At the HSE12 level, a (100) film of CaPdBi (about 11 Å thick (on the ordered crystal's own axes), with Zn for the outermost Bi) shows a computed electronic band gap of 0.00 eV.
At the DFT-PBEsol level, Mg8Ni5PdCu2 [P2/m] shows a computed electronic band gap of 0.00 eV.